Computed values

At the r2SCAN+rVV10 level, the band of the antisymmetric Si-C stretch of CH3 bonded to Si (mixed with the rock of CH3 bonded to Si; 2 modes per cell) at the reacting site after the step O-H* + SiMe3(NMe2) → O-SiMe3* + HNMe2 on OH–Si(111) with one OH on every atop site (1.2 nm² supercell) (remark: an idealized termination; the product may have lower forms) shows an average bond length for the stretching mode of 1.862 Å, a Cartesian interatomic force constant along the bond of 15.0 eV/Å² and a participation of the named motion in the band of 49 %.
At the r2SCAN+rVV10 level, the band of the Si-O stretch of OH bonded to Si (mixed with the antisymmetric Si-N stretch of NH bonded to two Si; the lower in wavenumber of 2 such; 6 modes per cell) on OH/NH-terminated β-Si3N4(0001) (6.0 OH nm⁻², 6.0 NH nm⁻²) (1.5 nm² supercell) shows an average bond length for the stretching mode of 1.632 Å, a Cartesian interatomic force constant along the bond of 26.0 eV/Å² and a participation of the named motion in the band of 52 %.
According to r2SCAN+rVV10, the band of the symmetric W-Cl stretch of Cl bonded to Ir and W (one mode per cell) at the reacting site after the step WCl5 → WCl4* + Cl* on clean Ir(111) surface (1.0 nm² supercell) (remark: the product may have lower forms) has an average bond length for the stretching mode of 2.398 Å and a Cartesian interatomic force constant along the bond of 7.0 eV/Å².
At the r2SCAN+rVV10 level, the band of the Hf-O stretch of OH bonded to Hf (mixed with the bend of OH bonded to Hf; the 2nd highest in wavenumber of 3 such; one mode per cell) at the reacting site before the step Hf-O-H* + ZnEt2 → Hf-O-ZnEt* + C2H6 (earlier: HfCl4 binds at O-H and loses Cl as HCl, then H2O replaces the grafted group's Cl with OH, releasing HCl (three times)) on α-cristobalite SiO2(101) with 4.9 single silanols per nm² (1.6 nm² cell) shows an average bond length for the stretching mode of 1.987 Å and a Cartesian interatomic force constant along the bond of 17.2 eV/Å².